Calculated properties

compound	space group	system	functional	remark	result
NiPd3S4	#84	neutral Ni monovacancy, 32-atom cell	r²SCAN+rVV10	doubtful	net spin moment of the cell 0.370 μB; largest spin moment on one atom 0.043 μB
Mo2VSe6	Cm	sheet, 1 layer	r²SCAN+rVV10	doubtful: it includes the strain energy of another functional's geometry	formation energy -0.68 eV/atom
NaBH4	#137	-	DD-r²SCANH	-	calculated widest gap near the Fermi level 9.573 eV; calculated gap between filled and empty levels 9.573 eV
(100)-oriented Al6PAs5 surface	#5	17.9 Å film	HISS	-	calculated band gap 1.94 eV